{"formula": "methylated amorphous SiO2 with 2.8 Si-CH3/nm² and 1.4 OH/nm² (model of SiOCH)", "case": "reaction O-H* + SiMe2(nOct)(NMe2) → O-SiMe2(nOct)* + HNMe2 (SiMe2(nOct)(NMe2) = (dimethylamino)dimethyl(octyl)silane), 2.90 nm² of surface per supercell", "xc": "r²SCAN+rVV10", "remark": "one patch of a glass that a learned potential made; the slab may have a lower form", "Bader charge of the reacting O atom at the transition state [e]": -1.60, "Bader charge of the reacting H atom at the transition state [e]": 0.47, "Bader charge of the reacting Si atom at the transition state [e]": 2.97, "Bader charge of the reacting N atom at the transition state [e]": -1.32}